{"compound": "(ZrO2)0.64(TiO2)0.36 glass", "method": "r²SCAN+rVV10", "remark": "a learned potential made the glass", "mass per unit volume [g cm⁻³]": 4.981, "Young modulus [GPa]": 140, "mean cationic coordination number ⟨CN⟩": 6.33, "average bond length [angstrom]": 2.073, "formation energy [eV per atom]": -3.53}